DFT results

SiOS3 [No. 144]; r²SCAN; modulus of rigidity 3 GPa; Young's modulus E 7 GPa
Lu12Zr10GeSiO42 [No. 1]; r²SCAN; modulus of rigidity 50 GPa; Young's modulus E 131 GPa
magnesium sulfide [No. 194]; r²SCAN; modulus of rigidity 24 GPa; Young's modulus E 63 GPa
Ba3Bi2Se6 [No. 12]; r2SCAN+rVV10; modulus of rigidity 17 GPa; Young's modulus E 46 GPa
GdMg11FeSi11O36 [No. 6]; r²SCAN; modulus of rigidity 105 GPa; Young's modulus E 270 GPa
LiInHf2S6 [No. 141]; r2SCAN+rVV10; modulus of rigidity 26 GPa; Young's modulus E 67 GPa
Li2HgCl4 [No. 227]; r²SCAN; modulus of rigidity 8 GPa; Young's modulus E 23 GPa
Cr3Si5B [No. 5]; r²SCAN; modulus of rigidity 179 GPa; Young's modulus E 424 GPa
Zn7Ni11AlCmO32 [No. 8]; r2SCAN+U; modulus of rigidity 50 GPa; Young's modulus E 137 GPa
Li8Cd4InSn2SbTe16 [No. 6]; r²SCAN; modulus of rigidity 10 GPa; Young's modulus E 26 GPa
La2YO3 [No. 164]; r2SCAN+rVV10; modulus of rigidity 74 GPa; Young's modulus E 189 GPa
Sr3Si2C12 [P-6m2]; r²SCAN; modulus of rigidity 78 GPa; Young's modulus E 193 GPa
Sc3CoPt2 [No. 65]; r²SCAN; modulus of rigidity 57 GPa; Young's modulus E 150 GPa
Fe5RhB2O12 [No. 11]; r2SCAN+U; modulus of rigidity 96 GPa; Young's modulus E 249 GPa
Rb3BAs2 [No. 15]; r2SCAN+rVV10; modulus of rigidity 6 GPa; Young's modulus E 16 GPa
HfZr2O6 [No. 14]; r²SCAN; modulus of rigidity 95 GPa; Young's modulus E 246 GPa